We ran PBEsol in Quantum ESPRESSO on r2SCAN+rVV10 geometries on a Pbcn Hf0.5Zr0.5O2 (111) slab in vacuum (4 cation layers) (indexed on a 4.9 × 5.7 × 5.2 Å cell, Hf and Zr in alternate planes, bare) (remark: not checked against measurements; it may have no barrier to the lower form; only metastable) and found that its E_surf (mean of both faces) is 1.31 J m-2.
When the (11 -1 1) face of rhodium [Fm-3m] (unreconstructed, vicinal to (100)) is calculated with PBEsol (remark: not checked against measurements), the E_surf is 2.92 J m-2.
When an unsupported (001) nanosheet of 6 cation layers taken from the θ polymorph of Al2O3 (C2/m) (indexed on a 11.8 × 2.9 × 5.6 Å cell, 2×1 cell, with 2 NH3 taken up on each face per 34 Å² cell) is calculated with one-shot HSE06 on r2SCAN+rVV10 orbitals and geometries (remark: not checked against measurements), the E_surf (mean of both faces, relative to the crystal and free NH3 at 0 K) is 0.54 J m-2, the total energy referenced to the bulk alpha phase (corundum structure, R-3c) and isolated NH3 molecules (T = 0 K) is 140.7 meV per cation, the energy of the crystal that it was cut from relative to the bulk α (corundum, R-3c) phase is 45.1 meV per cation and the adsorption energy per NH3 relative to the bare film (negative if favorable) is -1.934 eV.
When the (1 0 1) surface of Rh2Si [Pnma] (outer planes as cut: Rh/Rh/Si/Rh at depths of 0.0/0.2/0.5/0.8 Å, axes: 5.5 × 3.9 × 7.4 Å) is calculated with rev-vdW-DF2 (remark: not checked against measurements), the E_surf (at mid-range chemical potentials) is 2.75 J m-2, the E_surf (Si-poor limit) is 2.65 J m-2 and the E_surf (Si-rich limit) is 2.86 J m-2.
When a freestanding (111)-oriented HfO2 thin film 5 cation layers thick, cut from the ferroelectric orthorhombic Pca2_1 phase (polar axis c, with 1 × (Cl⁻ added on the positive face and H⁺ added on the negative face) per 45 Å² cell) is calculated with PBEsol on r2SCAN+rVV10 geometries (remark: not checked against measurements), the E_surf (mean of both faces, relative to the crystal and free HCl at 0 K) is 0.95 J m-2, the relative energy ΔE taking the bulk m-phase (P21/c) and isolated HCl at 0 K as zero is 326.4 meV per cation, the energy of the parent bulk crystal relative to the bulk monoclinic (P21/c) phase is 60.0 meV per cation and the ΔE per surface charge pair added by HCl uptake, vs. the bare slab (negative if favorable) is -2.645 eV.
When an M-phase (P21/c) ZrO2 (011) film with 8 layers of metal ions and vacuum on both sides (with 1 × (O replaced by NH) on each face per 38 Å² cell) is calculated with LDA on r2SCAN+rVV10 geometries (remark: not checked against measurements), the E_surf (mean of both faces, relative to the crystal and free NH3 and H2O at 0 K) is 2.13 J m-2, the energy measured from bulk monoclinic (P21/c) and reservoirs of free NH3 and H2O at 0 K is 629.2 meV per cation and the energy per O-to-NH exchange on the clean film by reaction with NH3 and loss of H2O (products minus reactants) is 1.034 eV.
When the (111) surface of RhSi [Pnma] (outer planes as cut: Rh/Si/Rh/Si at depths of 0.0/0.8/1.0/1.1 Å, axes: 5.6 × 3.1 × 6.4 Å) is calculated with optB88-vdW//rev-vdW-DF2 (remark: not checked against measurements), the E_surf is 1.89 J m-2.
We ran PBEsol on r2SCAN+rVV10 geometries on a free-standing (0001) film of 4 cation layers cut from hexagonal (P-3m1) La2O3 (indexed on a 3.9 × 3.9 × 6.1 Å cell, in-plane lattice relaxed, with areas as cut, bare) (remark: not checked against measurements) and found that its E_surf (mean of both faces) is 0.70 J m-2, its energy relative to the bulk hexagonal (P-3m1) phase is 293.3 meV per cation and its absolute vacuum-level difference between the two surfaces is 0.01 eV.
We ran optB88-vdW//rev-vdW-DF2 on the (0 2 1) surface of zirconium disilicide [Cmcm] (outer planes as cut: Si/Si/Si/Si at depths of 0.0/0.4/1.3/1.6 Å, axes: 3.7 × 14.8 × 3.7 Å) (remark: not checked against measurements; the surface reconstructs far from this termination) and found that its E_surf (at mid-range chemical potentials) is 2.02 J m-2.
When a wurtzite GaN (10-10) slab model (space group P63mc, 6 cation layers, no substrate) (2×1 cell, with 5 H2O taken up on each face per 33 Å² cell) is calculated with r2SCAN+rVV10 (remark: this method missed its lab check), the E_surf (mean of both faces, relative to the crystal and free H2O at 0 K) is -1.57 J m-2 and the adsorption energy per H2O relative to the bare film (negative if favorable) is -1.511 eV.
We ran r2SCAN+rVV10 on a free-standing (101) film of 6 cation layers cut from rutile (P42/mnm) TiO2 (bare) (remark: not checked against measurements) and found that its E_surf (mean of both faces) is 1.46 J m-2 and its absolute vacuum-level difference between the two surfaces is 0.01 eV.
When a freestanding (001)-oriented rutile GeO2 (P42/mnm) film 7 cation layers thick (bare) is calculated with HSE06 on r2SCAN+rVV10 geometries (remark: not checked against measurements), the E_surf (mean of both faces) is 2.22 J m-2, the energy with the rutile-structured bulk (P42/mnm) taken as zero is 768.2 meV per cation and the absolute vacuum-level difference between the two surfaces is 0.00 eV.
When the (5 5 -2) face of tantalum [Im-3m] (unreconstructed, vicinal to (110)) is calculated with LDA on rescaled PBEsol geometries (remark: not checked against measurements), the E_surf is 2.93 J m-2.
We ran r2SCAN+rVV10//rev-vdW-DF2 on the (10-11) surface of tantalum disilicide [P6_422] (outer planes as cut: Si/Si/Si/TaSi at depths of 0.0/0.1/0.7/1.2 Å) (remark: not checked against measurements) and found that its E_surf (at mid-range chemical potentials) is 2.36 J m-2.
When c-CeO2(100) (fluorite, Fm-3m, free-standing slab, 6 cation layers) (with 3 H2O taken up on each face per 29 Å² cell) is calculated with LDA on r2SCAN+rVV10 geometries (remark: the same calculation in r2SCAN+rVV10 missed its lab check), the E_surf (mean of both faces, relative to the crystal and free H2O at 0 K) is -0.72 J m-2 and the adsorption energy per H2O relative to the bare film (negative if favorable) is -1.612 eV.
We ran optB88-vdW//rev-vdW-DF2 on the (1 0 1) surface of pentamolybdenum trisilicide [I4/mcm] (outer planes as cut: Mo/Si/Mo/MoSi at depths of 0.0/0.4/0.6/0.8 Å, axes: 9.7 × 9.7 × 4.9 Å) (remark: not checked against measurements) and found that its E_surf is 2.36 J m-2.
When a free-standing (0001) film of 4 cation layers cut from layered hexagonal (P63/mmc) ZnO (indexed on a 3.4 × 3.4 × 4.4 Å cell, bare) is calculated with PBEsol on r2SCAN+rVV10 geometries (remark: not checked against measurements), the E_surf (mean of both faces) is 0.47 J m-2, the relative energy (bulk P63mc wurtzite taken as zero) is 270.3 meV per cation, the energy of the crystal that it was cut from relative to the bulk wurtzite (P63mc) phase is 122.7 meV per cation and the absolute vacuum-level difference between the two surfaces is 0.00 eV.
We ran RPBE//rev-vdW-DF2 on the (1 1 1) surface of copper dialuminide [I4/mcm] (outer planes as cut: Al/Al2/Al/Cu2 at depths of 0.0/0.6/1.2/1.4 Å, axes: 6.0 × 6.0 × 4.9 Å) (remark: not checked against measurements) and found that its E_surf (at mid-range chemical potentials) is 1.07 J m-2.
We ran RPBE//rev-vdW-DF2 on the (0001) surface of Al3Ni2 [P-3m1] (outer planes as cut: Al/Al/Ni/Al at depths of 0.0/1.4/2.5/3.2 Å, axes: 4.0 × 4.0 × 4.9 Å) (remark: not checked against measurements) and found that its E_surf (at mid-range chemical potentials) is 2.10 J m-2.
When the (111) surface of CuAl [C2/m] (outer planes as cut: AlCu/Cu/Al2/Cu2 at depths of 0.0/0.3/1.1/1.4 Å, axes: 12.1 × 4.1 × 6.9 Å) is calculated with r2SCAN+rVV10//rev-vdW-DF2 (remark: not checked against measurements), the E_surf is 1.81 J m-2.
We ran RPBE//rev-vdW-DF2 on the (1 0 1) surface of hafnium monosilicide [Pnma] (outer planes as cut: Si/Hf/Hf/Hf at depths of 0.0/0.1/1.1/1.5 Å, axes: 6.9 × 3.8 × 5.2 Å) (remark: not checked against measurements) and found that its E_surf (at mid-range chemical potentials) is 2.33 J m-2.
We ran r2SCAN+rVV10//rev-vdW-DF2 on the (1 1 3) surface of titanium disilicide [Fddd] (outer planes as cut: Ti/Ti/Si/Si at depths of 0.0/0.6/0.8/1.4 Å, axes: 4.8 × 8.3 × 8.5 Å) (remark: not checked against measurements) and found that its E_surf (at mid-range chemical potentials) is 2.92 J m-2.
We ran LDA on rescaled PBEsol geometries on the (2 -1 1) face of ruthenium aluminide [Pm-3m] (unreconstructed, vicinal to Al-ended (100), third lowest-energy edge termination in PBEsol at midway chemical potentials, whose least coordinated atom is Ru with 8 neighbours, with 1 fewer Al atom per period than the crystal and its terraces would have) (remark: not checked against measurements) and found that its E_surf (chemical potentials midway between the pure elements' limits) is 2.98 J m-2.